Calculated properties

Within ωB97M-V//ωB97X-D3(BJ), the gas-phase dissociative ionization e⁻ + ScCl3(NHMe2) → ScCl3 + HNMe2⁺ + 2 e⁻ (remark: not checked against measurements) is found to have a thermochemical threshold energy at 0 K of 9.99 eV.

The point defect Ru_B in c-BN (q = +1, defect density 1×10²⁰ cm⁻³, without phonon-carrier scattering) was studied in PBEsol (partly with r2SCAN force constants) + T-matrix and Boltzmann transport (remark: the same calculation in r2SCAN missed its lab check on dopants that give free carriers; the defect's scattering is probably a little low; from a small supercell, whose images affect the defect strongly), where its lattice thermal conductivity at 300 K (with only the defect's force-constant change) equals 453 W/(m K).

An In atom (bonded to 5 O and 1 H; to 5 O without the defect; 2.14 Å from the defect) at interstitial H (charge -1; as H on metal; nearest metals Ga at 1.6 Å, In at 2.1 Å, Ga at 2.9 Å, Ga at 3.3 Å and Ga at 3.7 Å) in amorphous In-Ga-Zn-O (In:Ga:Zn = 2:1:1) was studied in r²SCAN (remark: such values missed their lab check, which had only other elements; a learned potential made the glass; usually not the lowest form at this charge; includes a lasting rearrangement of the glass), where its quadrupole coupling C_Q of ¹¹⁵In equals -187 MHz and its field-gradient asymmetry η equals 0.77.

Within RPBE//rev-vdW-DF2, dissociation of adsorbed cyclo[C(CH₂CH₃)CHCH(O)CHCH] into cyclo[C(CHCH₃)CHCH(O)CHCH]* and H* on Ru(101̄1) (remark: not checked against measurements) is found to have a reaction energy (each species adsorbed separately) of -0.37 eV.